Calculated properties

[HSE] KLiSeCl₆ in P312, #149: calculated minimum vertical gap between the valence and conduction bands = 3.85 eV, calculated SOC-corrected band gap = 3.68 eV, calculated direct gap E_g,dir with spin-orbit coupling included = 3.70 eV